Computed values

Crystal, Symmetry, Method, Calculated direct band gap [eV]
Cs₃As₅O₉, "P31m, #157", hybrid DFT (HSE06), 4.51